{"compound": "hexagonal Hf6RuTe2", "space_group": "P-62m, hexagonal", "method": "r2SCAN meta-GGA", "minimum hafnium–ruthenium bond distance d_min [Å]": 2.63, "minimum hafnium–tellurium bond distance d_min [Å]": 2.97}